Calculations on iPrOH adsorbed on chlorinated rutile TiO2(110), with 2.6 terminal Cl and 2.6 bridging Cl per nm² (coverage 0.87 per nm², intact) with r2SCAN+rVV10 yield a shortest adsorbate–surface O–Ti distance of 2.08 angstrom, a shortest H-bond distance r(H···Cl), adsorbate O-H donor of 2.06 angstrom, a largest C-O bond length change upon adsorption of 0.042 angstrom, a largest O-H bond length change upon adsorption of 0.026 angstrom and a largest C-C bond length change upon adsorption of -0.012 angstrom.